First-principles data

Ba2Y2Ge2O in I4/mmm, No. 139 by MACE-MPA-0+D3(BJ) (machine-learned potential) (remark: without LO-TO splitting) => highest zone-center phonon 342 cm-1
calcium manganese oxide CaMn2O5 in Pmmn, No. 59 by DFT (PBEsol) (remark: not the ground state) => computed band gap 0.0 eV